{"compound": "clean Al(111)", "system": "surface Al atom (bonded to 7 Al, and to Cl of the adsorbate; 0.3 Å above the adsorbate-free surface's top heavy atom; one of 2 alike) beside intact adsorbed Si2Cl6, adsorbed at an areal density of 0.91/nm²", "method": "r2SCAN on r2SCAN+rVV10 geometries", "remark": "partly dissociated, with a bond stretched by over 18%; at best metastable, as a reacted form is lower", "Bader atomic charge q(Al) in the electronic ground state [e]": 0.60, "net Bader charge of the core-ionized aluminum atom, core-hole charge included [e]": -0.64}
{"compound": "bare anatase TiO2(101)", "system": "Al atom (in CH3Al; bonded to C, and to 3 O of the surface) of the adsorbed product of the step AlMe2* → AlMe* + Me* (earlier: AlMe3 monomer dissociates at its bond to Me), coverage 0.86 per nm²", "method": "r2SCAN on r2SCAN+rVV10 geometries", "remark": "the product may have lower forms", "Bader atomic charge q(Al) in the electronic ground state [e]": 2.40, "net Bader charge of the core-ionized aluminum atom, core-hole charge included [e]": 2.71, "screening electrons gained by the adsorbate with the core hole (Bader count, which overstates charge transfer)": 0.33}